r2SCAN run on Co8 Ir1 in I4/mmm, No. 139 finished: Co 3d PDOS per atom integrated over occupied states = 7.7, occupied Co 3d band centre relative to EF = -2.95 eV, Ir 5d PDOS per atom integrated over occupied states = 8.1, occupied Ir 5d band centre relative to EF = -3.67 eV
r2SCAN run on Ba3 Br2 O5 Y2 in I4/mmm, No. 139 finished: electron effective mass m* = 0.64 m_0
r2SCAN run on Sc3AgAl3Si2 in P-62m finished: L* (CIELAB colour) = 78, colour parameter a* = 0.00, CIELAB yellow-blue coordinate b* = -1, C*ab = 1
r2SCAN run on Ba1 Pd3 S4 in Pm-3n, No. 223 finished: volume = 20.2 Å³/atom
r2SCAN run on Ag5Au6Sn in Immm finished: mean Bader effective charge QB of Ag = 0.20 e, mean Bader effective charge QB of Au = -0.29 e, mean Bader effective charge QB of Sn = 0.75 e
r2SCAN run on Fe3 Hf4 Ru1 in P4/mmm, No. 123 finished: mean Bader effective charge QB of Hf = 1.35 e, mean Bader effective charge QB of Fe = -1.26 e, mean Bader effective charge QB of Ru = -1.60 e
r2SCAN run on Ag4 S4 Ti1 in I-42m, No. 121 finished: Ag 4d PDOS per atom integrated over occupied states = 9.8, barycentre of the filled part of the Ag 4d band referenced to the valence band edge Ev = -3.56 eV, Ti 3d PDOS per atom integrated over occupied states = 2.8, barycentre of the filled part of the Ti 3d band referenced to the valence band edge Ev = -2.84 eV, S 3p PDOS per atom integrated over occupied states = 4.8, barycentre of the filled part of the S 3p band referenced to the valence band edge Ev = -3.28 eV
HSE06 run on O8 Ru1 S2 in C2/m, No. 12 finished: theoretical direct band gap = 2.87 eV